Computed values

TaTi3S4Se4 [P3m1, trigonal] was studied in GFN1-xTB (tight binding) (remark: doubtful: it relaxed to a cell whose proportions differ from the given one's by over 8%), where its electronic DOS in a window of about ±0.4 eV centered on the Fermi energy equals 0.971 states/eV per atom.
BaPbBO3Br [P3, trigonal] (+2.4% biaxial strain in (0001), no Poisson relaxation) was studied in DFT-r2SCAN, where its average nearest-neighbor distance ⟨dNN⟩ equals 1.975 Å, its shortest bond length from Ba to its first coordination sphere equals 2.612 Å and its longest Ba bond length in the first coordination shell equals 2.612 Å.
HfNb3CN2 [Imm2, orthorhombic] was studied in DFT-PBEsol, where its formation energy per atom equals -1.10 eV/atom.
Within r²SCAN+D3(BJ)-ATM, sodium orthotantalate (Na3TaO4) [C2/m, monoclinic] (remark: doubtful) is found to have a hole effective mass mh* harmonically averaged over directions of 1.610 m0.